| formula | symmetry | theory | result |
|---|---|---|---|
| tetragonal intermetallic TiW₂Ir₉ | P4/mmm | DFT-r2SCAN | 3d orbital population per Ti atom (occupied states) 2.8; mean energy of the filled titanium 3d states measured from the Fermi level -3.05 eV; 5d orbital population per W atom (occupied states) 4.8; mean energy of the filled tungsten 5d states measured from the Fermi level -4.31 eV; 5d orbital population per Ir atom (occupied states) 7.9; mean energy of the filled iridium 5d states measured from the Fermi level -3.95 eV |
| tetragonal intermetallic VFeRh₄Zn₂ | P4/mmm | DFT-r2SCAN | 3d orbital population per V atom (occupied states) 3.8; mean energy of the filled vanadium 3d states measured from the Fermi level -2.93 eV; 3d orbital population per Fe atom (occupied states) 6.4; mean energy of the filled iron 3d states measured from the Fermi level -4.12 eV; 4d orbital population per Rh atom (occupied states) 8.5; mean energy of the filled rhodium 4d states measured from the Fermi level -3.12 eV |
| trigonal barium indium germanide (BaIn₂Ge₂) | P3̄m1 | DFT-r2SCAN | 4s orbital population per Ge atom (occupied states) 1.5; mean energy of the filled germanium 4s states measured from the Fermi level -8.17 eV; 4p orbital population per Ge atom (occupied states) 3.3; mean energy of the filled germanium 4p states measured from the Fermi level -2.40 eV |
| C16H12CdN2O8 | P2/c | r2SCAN+rVV10 | 2p orbital population per N atom (occupied states) 3.0; occupied N 2p band centre relative to the VBM -6.35 eV; 1s orbital population per H atom (occupied states) 0.7; occupied H 1s band centre relative to the VBM -5.73 eV; 4d orbital population per Cd atom (occupied states) 10; occupied Cd 4d band centre relative to the VBM -5.76 eV |
| rhombohedral magnesium cadmium selenide (MgCd₄Se₅) | R3m | r2SCAN+rVV10 | 4d orbital population per Cd atom (occupied states) 10; occupied Cd 4d band centre relative to the VBM -7.81 eV; 4p orbital population per Se atom (occupied states) 5.2; occupied Se 4p band centre relative to the VBM -1.98 eV |
| monoclinic C₆H₁₀Cl₂Cu₂N₂O₂ | C2/c | r2SCAN+rVV10 | 2p orbital population per C atom (occupied states) 2.6; occupied C 2p band centre relative to the VBM -5.92 eV; 2p orbital population per O atom (occupied states) 4.4; occupied O 2p band centre relative to the VBM -6.99 eV; 3p orbital population per Cl atom (occupied states) 5.7; occupied Cl 3p band centre relative to the VBM -2.73 eV |
| FrPaO3 | Pm-3m | DFT-r2SCAN | 6d orbital population per Pa atom (occupied states) 1.7; occupied Pa 6d band centre relative to the VBM -3.04 eV; 5f orbital population per Pa atom (occupied states) 1.5; occupied Pa 5f band centre relative to the VBM -1.66 eV; 2p orbital population per O atom (occupied states) 4.7; occupied O 2p band centre relative to the VBM -1.73 eV |
| monoclinic barium palladium bismuth antimonide (BaPd₂BiSb) | P2₁/m | r2SCAN+rVV10 | 6p orbital population per Bi atom (occupied states) 3.5; mean energy of the filled bismuth 6p states measured from the Fermi level -3.00 eV; 5s orbital population per Sb atom (occupied states) 1.7; mean energy of the filled antimony 5s states measured from the Fermi level -9.66 eV; 5p orbital population per Sb atom (occupied states) 3.8; mean energy of the filled antimony 5p states measured from the Fermi level -3.00 eV |
| orthorhombic intermetallic V₂Co₃Ir₃ | Pmmm | DFT-r2SCAN | 3d orbital population per V atom (occupied states) 3.9; mean energy of the filled vanadium 3d states measured from the Fermi level -2.69 eV; 3d orbital population per Co atom (occupied states) 7.8; mean energy of the filled cobalt 3d states measured from the Fermi level -2.36 eV; 5d orbital population per Ir atom (occupied states) 7.9; mean energy of the filled iridium 5d states measured from the Fermi level -3.87 eV |
| orthorhombic Br1 Cl1 Co2 Te2 | Pmm2 | r2SCAN+rVV10 | 3d orbital population per Co atom (occupied states) 7.8; mean energy of the filled cobalt 3d states measured from the Fermi level -1.30 eV; 5s orbital population per Te atom (occupied states) 1.8; mean energy of the filled tellurium 5s states measured from the Fermi level -11.46 eV; 5p orbital population per Te atom (occupied states) 4.1; mean energy of the filled tellurium 5p states measured from the Fermi level -3.31 eV |
| hexagonal palladium tin antimonide (Pd₂SnSb) | P6̄m2 | DFT-r2SCAN | 4d orbital population per Pd atom (occupied states) 9.3; mean energy of the filled palladium 4d states measured from the Fermi level -3.55 eV; 5s orbital population per Sn atom (occupied states) 1.5; mean energy of the filled tin 5s states measured from the Fermi level -7.53 eV; 5p orbital population per Sn atom (occupied states) 2.5; mean energy of the filled tin 5p states measured from the Fermi level -3.25 eV |
| tetragonal intermetallic Ca₂MgZn | P4/mmm | DFT-r2SCAN | 3d orbital population per Zn atom (occupied states) 10; mean energy of the filled zinc 3d states measured from the Fermi level -7.01 eV |